Simulation summary

Q: What does PET-MAD-S 1.6 (machine-learned potential) give for TiTa2Mo [P4/mmm]?
A: The bulk modulus is 143 GPa.

Task: estimate the DFT-HSE06 result for Sc3Rh2Zn [P4/mmm].
Answer: bulk modulus 115 GPa

Q: What does DFT-PBEsol give for LaRu2SiAs [I4mm]?
A: The bulk modulus is 141 GPa.

Q: What does DFT-PBEsol give for Ti3Ir2CoAl3 [P-62m]?
A: The bulk modulus is 183 GPa.

Q: What does DFT-PBEsol give for Sc3MgIn2 [P4/mmm]?
A: The bulk modulus is 66 GPa.

Q: What does HSE06+D3(BJ) give for YBiO2I2 [P4mm]?
A: The bulk modulus is 43 GPa.

Task: estimate the MACE-MPA-0 (machine-learned potential) result for AgAlGeSe4 [I-4].
Answer: bulk modulus 31 GPa

Task: estimate the PET-OMat-S (machine-learned potential) result for K3InBr4 [I4/mmm].
Answer: bulk modulus 14 GPa

Task: estimate the DFT-PBEsol result for Fe6Al3V2Si [Cmmm].
Answer: bulk modulus 233 GPa

Q: What does PET-OMat-S+D3(BJ) (machine-learned potential) give for Zn3HgSe4 [Cm]?
A: The bulk modulus is 58 GPa.

Q: What does SevenNet-l3i5 (machine-learned potential) give for ScCu5S [P4/mmm]?
A: The bulk modulus is 95 GPa.

Q: What does r²SCAN+D3(BJ) give for TiSnSe4 [C2/m]?
A: The bulk modulus is 33 GPa.